Calculated properties

Cs2LiRuBr6 (P-3m1) by r2SCAN+rVV10 -> maximum local spin magnetic moment μ_spin within a sphere 0.78 Bohr magnetons
V6MnFe (I4/mmm) by r2SCAN -> maximum local spin magnetic moment μ_spin within a sphere 2.19 Bohr magnetons
Mn3Fe2Nb(PO4)6 (P1) by r2SCAN+U -> maximum local spin magnetic moment μ_spin within a sphere 3.45 Bohr magnetons
BaNiCo2F8 (P-1) by r2SCAN+U -> maximum local spin magnetic moment μ_spin within a sphere 2.57 Bohr magnetons
Rb3TlU2Te6 (C2/m) by r2SCAN+rVV10 -> maximum local spin magnetic moment μ_spin within a sphere 2.15 Bohr magnetons
FePt6Zn5 (Immm) by r2SCAN -> maximum local spin magnetic moment μ_spin within a sphere 3.44 Bohr magnetons
CsAgFe2Br8 (P-3) by r2SCAN+U+rVV10 -> maximum local spin magnetic moment μ_spin within a sphere 3.87 Bohr magnetons
LaCuNb2O7Cl (P4/mmm) by r2SCAN+U -> maximum local spin magnetic moment μ_spin within a sphere 0.67 Bohr magnetons
MnAl2Te4 (Fd-3m) by r2SCAN+rVV10 -> maximum local spin magnetic moment μ_spin within a sphere 4.30 Bohr magnetons
Ba2MnSe2F2 (P-4m2) by r2SCAN -> maximum local spin magnetic moment μ_spin within a sphere 4.25 Bohr magnetons
MgMnPa2O8 (C2) by r2SCAN -> maximum local spin magnetic moment μ_spin within a sphere 2.51 Bohr magnetons
KLiMnI4 (I-4) by r2SCAN+U+rVV10 -> maximum local spin magnetic moment μ_spin within a sphere 4.56 Bohr magnetons
Ca2LaRuO6 (P21/c) by r2SCAN -> maximum local spin magnetic moment μ_spin within a sphere 1.62 Bohr magnetons, ΔE (lowest non-altermagnetic order minus lowest altermagnetic order) -4.2 meV per magnetic atom
PdIrO4 (I41md) by r2SCAN -> maximum local spin magnetic moment μ_spin within a sphere 0.28 Bohr magnetons, avg. spin splitting (VBM − 1 eV to VBM) 0.070 eV, average spin splitting in the lowest 1 eV of unoccupied states 0.047 eV, ΔE (lowest non-altermagnetic order minus lowest altermagnetic order) 4.5 meV per magnetic atom
CrRh6Ir (P4/mmm) by r2SCAN -> maximum local spin magnetic moment μ_spin within a sphere 2.78 Bohr magnetons
CaCo3Rh4O12 (Im-3) by r2SCAN+U -> maximum local spin magnetic moment μ_spin within a sphere 1.77 Bohr magnetons
Mn2Al9 (P21/c) by r2SCAN -> maximum local spin magnetic moment μ_spin within a sphere 2.04 Bohr magnetons, avg. spin splitting (VBM − 1 eV to VBM) 0.065 eV, average spin splitting in the lowest 1 eV of unoccupied states 0.075 eV, maximum current spin polarization 39 %, ΔE (lowest non-altermagnetic order minus lowest altermagnetic order) 10 meV per magnetic atom
SrFeZnP (P4/nmm) by r2SCAN+rVV10 -> maximum local spin magnetic moment μ_spin within a sphere 2.35 Bohr magnetons
Ra2ScNpO6 (Fm-3m) by r2SCAN+U -> maximum local spin magnetic moment μ_spin within a sphere 1.84 Bohr magnetons
V12AlSn2Sb (Pmmm) by r2SCAN -> maximum local spin magnetic moment μ_spin within a sphere 0.80 Bohr magnetons
Ca2Ru3O8 (C2/m) by r2SCAN -> maximum local spin magnetic moment μ_spin within a sphere 1.18 Bohr magnetons
La3Y2NpN6 (C2/m) by r2SCAN -> maximum local spin magnetic moment μ_spin within a sphere 2.63 Bohr magnetons
Nb2FeCo3 (P63/mmc) by r2SCAN -> maximum local spin magnetic moment μ_spin within a sphere 2.73 Bohr magnetons, ΔE (lowest non-altermagnetic order minus lowest altermagnetic order) -109 meV per magnetic atom
CoPd3O6 (Cmmm) by r2SCAN+U -> maximum local spin magnetic moment μ_spin within a sphere 2.64 Bohr magnetons
RbV2MoO8 (P-1) by r2SCAN+U -> maximum local spin magnetic moment μ_spin within a sphere 0.49 Bohr magnetons
Zr2FeGe2 (C2/m) by r2SCAN -> maximum local spin magnetic moment μ_spin within a sphere 2.23 Bohr magnetons
FeSbO4 (Cmmm) by r2SCAN+U -> maximum local spin magnetic moment μ_spin within a sphere 4.03 Bohr magnetons
Mn4CuZnN2 (Amm2) by r2SCAN -> maximum local spin magnetic moment μ_spin within a sphere 3.18 Bohr magnetons, ΔE (lowest non-altermagnetic order minus lowest altermagnetic order) -241 meV per magnetic atom
Bi3FeO6 (Cmc21) by r2SCAN+U -> maximum local spin magnetic moment μ_spin within a sphere 3.71 Bohr magnetons, avg. spin splitting (VBM − 1 eV to VBM) 0.027 eV, average spin splitting in the lowest 1 eV of unoccupied states 0.016 eV
BiFe2GaO6 (C2/c) by r2SCAN+U -> maximum local spin magnetic moment μ_spin within a sphere 3.82 Bohr magnetons, avg. spin splitting (VBM − 1 eV to VBM) 0.046 eV, average spin splitting in the lowest 1 eV of unoccupied states 0.034 eV, ΔE (lowest non-altermagnetic order minus lowest altermagnetic order) 1.2 meV per magnetic atom
GdCu3(OH)6Cl3 (P-3m1) by r2SCAN+U -> maximum local spin magnetic moment μ_spin within a sphere 6.89 Bohr magnetons
monocalcium ferrite (Pmmn) by r2SCAN+U -> maximum local spin magnetic moment μ_spin within a sphere 4.00 Bohr magnetons, avg. spin splitting (VBM − 1 eV to VBM) 0.002 eV, average spin splitting in the lowest 1 eV of unoccupied states 0.00 eV, ΔE (lowest non-altermagnetic order minus lowest altermagnetic order) 0.7 meV per magnetic atom [experiment: CaFe2O4 (Pnma): ordered moment 4 μB (for Fe, 4.2 K)]